hcp Co(10-10) slab [#194], 6.4 Å film | DFT (PBEsol) | surface energy σ 2.71 J m⁻²; vs observed: Co (β (HCP), P63/mmc): mean surface energy = 2.1 J/m²
Au2CuSn3(11-20) slab [#167], 11.1 Å film | r2SCAN+SOC | theoretical electronic band gap 0.00 eV
vacancy-ordered double perovskite Cs2PbCl6(111) slab, 12.5 Å film | DFT (PBE) | surface energy σ 0.05 J m⁻²
4H-Ge(0001) slab, 20.0 Å film, hydrogen-capped | RPBE (remark: doubtful: it includes the strain energy of another functional's geometry) | surface energy referenced to the bulk and molecular H2 0.232 J m⁻²